DFT results

| Compound | Symmetry | Case | Theory | Remark | Result |
|---|---|---|---|---|---|
| amorphous indium zinc oxide with an atomic In:Zn ratio of 2:1 | - | O atom (bonded to 3 In; to 4 In without the defect; 3.48 Å from the defect) at an O vacancy holding one H (charge -1; as H on metal; the missing O was bonded to 2 In and 1 Zn; nearest metals In at 1.4 Å, In at 2.0 Å, Zn at 3.1 Å, Zn at 3.2 Å and In at 3.7 Å) | DFT (r2SCAN) | such values missed their lab check; a learned potential made the glass; metals trap two of the electrons, and in HSE06 such forms are almost never as stable as charge +1; includes a lasting rearrangement of the glass | ¹⁷O QCC (C_Q) 5.20 MHz; quadrupole asymmetry parameter η 0.50 |
| SiH2I2 on NiSi(111) with mixed Ni/Si termination and a dmap precoverage of 1.9 per nm² | - | 1.54 nm² cell, dmap: 1-dimethylamino-2-propoxide | optB88-vdW//rev-vdW-DF2 | the same calculation in rev-vdW-DF2 missed its lab check on clean surfaces; the layer has a lower arrangement that the search missed | adsorption energy (negative values indicate binding) -1.02 eV |
| interstitial B at the metastable form of the coincidence interface of Si-terminated NiSi2(111) with N-terminated TiN(111) | - | most favorable segregation site, 1 solute per 0.88 nm², supercell with 7:12 surface cells, rotation angle 10.9°, in-plane strains in TiN of -2.8% and -2.8% | DFT (r2SCAN) | an idealized interface, with no sites tried inside the TiN; the clean interface may be only metastable | smallest B-N spacing around the B solute 1.46 angstrom; smallest B-Ni spacing around the B solute 1.98 angstrom; net Bader charge of the B solute 1.38 e; Voronoi volume of the B solute 8.6 Å^3 |
| anatase TiO2(001) hydroxylated to 4.7 terminal OH groups/nm² | - | O atom (in HO2; bonded to H and O, and to Ti of the surface; donating an H bond to O) of the adsorbed product of the step OH* + H2O2 → OOH* + H2O, 0.78 nm⁻² coverage | r2SCAN ΔSCF on r2SCAN+rVV10 geometries | the real surface's full reconstruction is left out; the product may have lower forms; less sure, as electrons probably drifted into a level that the hole pulls down | O 1s binding energy (referenced to the vacuum level of the adsorbate-free surface, calibrated to one measured line) 539.20 eV; ΔE_B(O 1s) relative to the substrate line 3.55 eV; relaxation contribution to the O 1s chemical shift with respect to the substrate peak 1.20 eV |
| Ga vacancy near the interface of coherently strained Al0.25Ga0.75N on GaN(0001) | - | 1.6 Å into GaN from interface 2, N-polarity (000-1) face of GaN touching Al0.25Ga0.75N, 4 bonds to N | hybrid DFT (HSE06) | one site in one model; this method missed its lab check | isotropic N-14 hyperfine coupling constant of the atom with the largest spin density, charge state -2 38.5 MHz |
| theta-Al2O3 | - | hafnium at the aluminum position neighboring a missing aluminum atom (Hf_Al–v_Al), charge 0, spin 1, on the Al site with 4 O at a mean 1.77 Å and the Al site with 4 O at a mean 1.77 Å, about Cs symmetry, nucleus: O with 2 Al at 1.79 to 1.89 Å, with the most spin, mean of 2 alike | hybrid DFT (HSE06) | the ground state is unsure | ¹⁷O HFC principal value A_ii (lowest in magnitude) 37.4 MHz; ¹⁷O HFC principal value A_ii (second largest in magnitude) 37.7 MHz; largest-magnitude principal value of the ¹⁷O hyperfine tensor -154 MHz; core contribution to the ¹⁷O Fermi contact term 53.4 MHz |
| amorphous In-Ga-Zn oxide (In:Ga:Zn = 2:1:1) | - | O atom (bonded to 3 In and 1 Zn; 2.61 Å from the defect) at interstitial H (charge -1; as H on metal; nearest metals In at 1.8 Å, Ga at 1.9 Å, Ga at 2.7 Å, Ga at 3.2 Å and In at 3.2 Å) | HSE06 on r2SCAN geometries | such values missed their lab check; a learned potential made the glass; the structure isn't a minimum in HSE06; usually not the lowest form at this charge; includes a lasting rearrangement of the glass | ¹⁷O QCC (C_Q) 2.37 MHz |
| initially clean Ge(100)-p(2×2) (asymmetric dimers) with 4.7 HBr/nm² added | - | recoil ejection of Br from the surface, outward normal impulse on an outermost bromine atom bound to 1 surface germanium atom, 1.28 nm² simulation cell at 0 K | DFT (r2SCAN) | - | bromine–germanium bond length to the surface before the kick 2.33 angstrom; atoms-in-molecules (AIM) charge on the kicked Br before the impulse -0.43 e |
| ordered In0.75Al0.25As | No. 215 | lithium at the aluminum position (Li_Al), ordered alloy | DD-RSH-CAM | spin-orbit coupling matters here, and is left out; not converged with the cell's size | E(-/2-) - E_VBM 0.21 eV; E_CBM - E(-/2-) 0.94 eV |
| BAs:Sn (F-43m, [Sn] = 2.3×10²¹ cm⁻³, 6.25% of the B sublattice) | - | periodically doped with neutral impurities, r2SCAN cell parameters from before doping | DFT (r2SCAN) | not checked against measurements | average linear lattice expansion if the cell were free to relax 1.857 %; linear lattice strain per unit dopant concentration 8.14 Å^3; theoretical ΔE_g from dopant-induced strain only 0.058 eV |
| amorphous In-Zn oxide (In:Zn = 1:2) | - | Zn atom (with a share of the trapped electrons; neighbours O at 1.87, 1.89 and 1.89 Å; nearest metal Zn at 2.91 Å; 2.4 Å from the defect) at an O vacancy (charge 0; the missing O was bonded to 2 In and 2 Zn; nearest metals In at 1.5 Å, Zn at 1.9 Å, Zn at 2.4 Å, In at 2.5 Å and Zn at 2.9 Å) | DFT (r2SCAN) | not checked against measurements; a learned potential made the glass; includes a lasting rearrangement of the glass; with the core hole its sign may differ | initial-state zinc 1s core-electron binding energy minus its mean value in the film without defects 0.51 eV; initial-state zinc 1s core-electron binding energy minus that of the same atom without the defect 0.73 eV |
| dissociation step H2(a) → 2 H(a) over Ir(111) with an adlayer of 7.8 CO per nm² | - | simulation cell of 1.03 nm² in the surface plane | optB88-vdW//rev-vdW-DF2 | not checked against measurements | reaction energy with each species adsorbed separately -0.62 eV |
| hexagonal BN | - | carbon at the boron position neighboring antisite nitrogen on the boron sublattice (C_B–N_B), defect charge -1, point-group symmetry C1, measured lattice constants | DFT-PBEsol | the structure may be metastable in r2SCAN | defect bond length d_C-N (shortest) 1.295 angstrom; average distance between the defect N atom and 2 neighboring N atoms 1.431 angstrom |
| hydroxylated monoclinic ZrO2(-111), with 4.5 bridging OH per nm² | - | reaction O-H* + SiH2Cl2 → O-SiH2Cl* + HCl (first ligand exchange), 1.33 nm² cell | HSE06-D3(BJ)//r2SCAN+rVV10 | not checked against measurements | adsorption energy before reaction (negative if bound) -2.18 eV; energy of the separated products relative to the separated reactants -1.35 eV |
| zinc-blende GaAs | F-43m | N on As's site next to S on As's site, charge +1, Cs symmetry, local vibrational mode: the 3rd highest of 3 | DFT (r2SCAN) | the cell may be too small | harmonic ¹⁴N → ¹⁵N isotope shift for the defect N atom -13.6 cm⁻¹ |
| amorphous indium gallium oxide with an atomic In:Ga ratio of 2:1 | - | O atom (neighbours In at 2.05 Å (which has 4 O), Ga at 2.16 Å (5 O), In at 2.19 Å (5 O), In at 2.53 Å (6 O)), defect-free quenched configuration #6 | HSE06 ΔSCF on r2SCAN geometries | not checked against measurements; a learned potential made the glass | O 1s binding energy relative to the average for oxygen in the defect-free film 0.09 eV |